clean (110) surface of In₀.₅Ga₀.₅As, surface Ga atom (bonded to 3 As, and to N of the adsorbate; 0.6 Å below the adsorbate-free surface's top heavy atom) beside intact adsorbed NH3, coverage 0.69 per nm²; r2SCAN+rVV10 (remark: the alloy is an ordered stand-in); smallest bonded Ga–As distance: 2.46 Å; Ga-As bond length (max): 2.47 Å; surface–adsorbate Ga–N bond length: 2.10 Å